| formula | space group | case | theory | remark | result |
|---|---|---|---|---|---|
| W$_{2}$TiSi$_{2}$C$_{5}$ | R3m | +1% uniaxial strain along [0001] | MS1 | - | DOS within ~0.2 eV of E$_{F}$ 0.331 states/eV per atom |
| RuFeO3 | Amm2 | - | r²SCAN | not the ground state | DOS within ~0.2 eV of E$_{F}$ 0.352 states/eV per atom; spin polarization P close to the Fermi level -86.58 %; largest local magnetic moment (spin contribution) 3.795 μB |